crystal & symmetry & method & net magnetization [μ_B/atom] \\
\hline
YSi2 & P6/mmm & DFT-r2SCAN & 0.00 \\
Si & P6122 & DFT-r2SCAN & 0.00 \\
Y$_{2}$Rh$_{3}$Ir$_{3}$B & R3m, rhombohedral & DFT-r2SCAN & 0.00 \\
LiSi & P$\bar{4}$3m, cubic & r2SCAN+rVV10 & 0.00 \\
ZrTi3Mo2 & Cmmm & DFT-r2SCAN & 0.32 \\
K$_{2}$Na$_{2}$SiO$_{4}$ & P$\bar{1}$, triclinic & DFT-r2SCAN & 0.00 \\
ZnCoMn$_{2}$O$_{4}$ & P$\bar{4}$2m, tetragonal & r2SCAN+U & 0.00 \\
Ta$_{10}$V$_{2}$O$_{7}$ & Cmmm, orthorhombic & DFT-PBE & 0.00 \\